Hf5CP3N in Cm was studied in DFT-r2SCAN, where its average nearest-neighbor distance around N (CN = 6) equals 2.461 Å and its average nearest-neighbor distance around P (CN = 6) equals 2.592 Å.
Ta5NbN3 in Cm was studied in DFT-PBE, where its average nearest-neighbor distance around N (CN = 6) equals 2.165 Å.
YSc3In2P3N3 in C2/m was studied in DFT-PBEsol, where its average nearest-neighbor distance around N (CN = 6) equals 2.555 Å and its average nearest-neighbor distance around P (CN = 6) equals 2.642 Å.
Within DFT-PBE, TaVCN in Cm is found to have an average nearest-neighbor distance around N (CN = 6) of 2.182 Å and an average nearest-neighbor distance around C (CN = 6) of 2.180 Å.